First-principles data

At the PBEsol level, Ag2USr2S5 (space group No. 12) shows a density of 5.812 g/cm³, a mean distance to the nearest neighbour of 2.617 Å, a lattice constant a of 13.35 Å, a lattice constant b of 3.994 Å, a lattice constant c of 9.768 Å and a β of the conventional cell of 120.0 °.
At the PBEsol level, PbSnZn4Ge2As8 (space group No. 5) shows a density of 5.755 g/cm³, a mean distance to the nearest neighbour of 2.466 Å, a lattice constant a of 8.160 Å, a lattice constant b of 11.54 Å, a lattice constant c of 8.164 Å and a β of the conventional cell of 90.03 °.
According to r2SCAN, ordered Sc2Te0.75Se0.25 (space group No. 38) has a density of 5.193 g/cm³, a mean distance to the nearest neighbour of 2.880 Å, a lattice constant a of 5.738 Å, a lattice constant b of 5.738 Å, a lattice constant c of 15.95 Å and a mean distance from Te to its 9 nearest neighbours of 2.973 Å.
According to r2SCAN, ordered Ba0.5Sr0.5Si2 (space group No. 10) has a density of 3.801 g/cm³, a mean distance to the nearest neighbour of 2.688 Å, a mean distance from Ba to its 6 nearest neighbours of 3.268 Å and a mean distance from Sr to its 6 nearest neighbours of 3.212 Å.
According to r2SCAN, Ta2MoWSi2C6 (space group Cm) has a density of 8.608 g/cm³, a mean distance to the nearest neighbour of 1.978 Å, a lattice constant a of 17.78 Å, a lattice constant b of 3.185 Å, a lattice constant c of 5.514 Å and a β of the conventional cell of 108.0 °.
At the r2SCAN level, Rh2IrVY2 (space group No. 12) shows a density of 9.799 g/cm³, a mean distance to the nearest neighbour of 2.663 Å, a lattice constant a of 8.539 Å, a lattice constant b of 5.563 Å, a lattice constant c of 5.074 Å and a β of the conventional cell of 118.2 °.
At the HSE06 level, Cd2ZnS3 (space group Cc) shows a density of 4.548 g/cm³, a mean distance to the nearest neighbour of 2.418 Å, a lattice constant a of 7.010 Å, a lattice constant b of 12.19 Å, a lattice constant c of 6.990 Å and a β of the conventional cell of 109.1 °.
According to r2SCAN, MoW2NbTa2 (space group No. 107) has a density of 15.15 g/cm³, a mean distance to the nearest neighbour of 2.789 Å, a lattice constant a of 4.558 Å, a lattice constant c of 19.38 Å, a mean distance from Ta to its 8 nearest neighbours of 2.793 Å and a mean distance from Nb to its 8 nearest neighbours of 2.793 Å.
According to r2SCAN, HgRh2IrLa2 (space group No. 12) has a density of 12.05 g/cm³, a mean distance to the nearest neighbour of 2.861 Å, a lattice constant a of 9.258 Å, a lattice constant b of 5.666 Å, a lattice constant c of 5.466 Å and a β of the conventional cell of 122.6 °.
According to r2SCAN, Ga2ZnMg3Au2Ca2 (space group No. 5) has a density of 5.995 g/cm³, a mean distance to the nearest neighbour of 2.764 Å, a lattice constant a of 5.817 Å, a lattice constant b of 12.64 Å, a lattice constant c of 5.823 Å and a β of the conventional cell of 103.5 °.
At the HSE06 level, YBaF5 (space group No. 71) shows a density of 3.505 g/cm³, a mean distance to the nearest neighbour of 2.214 Å and a mean distance from Ba to its 6 nearest neighbours of 2.625 Å.
According to r2SCAN, In5AlMn2Ba2 (space group No. 139) (remark: not the ground state) has a density of 6.079 g/cm³, a mean distance to the nearest neighbour of 2.749 Å, a lattice constant a of 7.302 Å, a lattice constant c of 10.10 Å, a mean distance from Al to its 2 nearest neighbours of 2.443 Å and a mean distance from In to its 2 nearest neighbours of 2.588 Å.
At the PBEsol level, Zn4Ge4Te3Se (space group No. 156) shows a density of 6.615 g/cm³, a mean distance to the nearest neighbour of 2.687 Å, a lattice constant a of 7.800 Å, a lattice constant c of 4.830 Å, a mean distance from Te to its 6 nearest neighbours of 2.850 Å and a mean distance from Se to its 6 nearest neighbours of 2.729 Å.
According to r2SCAN, Au4Cd4Ti5Zr3 (space group No. 6) has a density of 9.589 g/cm³, a mean distance to the nearest neighbour of 2.827 Å, a lattice constant a of 6.391 Å, a lattice constant b of 3.328 Å, a lattice constant c of 14.25 Å and a β of the conventional cell of 90.13 °.
According to r2SCAN, ZrHf7C2N2 (space group No. 5) has a density of 12.00 g/cm³, a mean distance to the nearest neighbour of 2.236 Å, a lattice constant a of 6.363 Å, a lattice constant b of 9.515 Å, a lattice constant c of 6.364 Å and a β of the conventional cell of 90.47 °.
At the HSE06 level, WMoCa6O12 (space group No. 148) shows a density of 4.250 g/cm³, a mean distance to the nearest neighbour of 2.037 Å, a lattice constant a of 9.357 Å, a lattice constant c of 11.01 Å, a mean distance from Mo to its 6 nearest neighbours of 1.919 Å and a mean distance from W to its 6 nearest neighbours of 1.922 Å.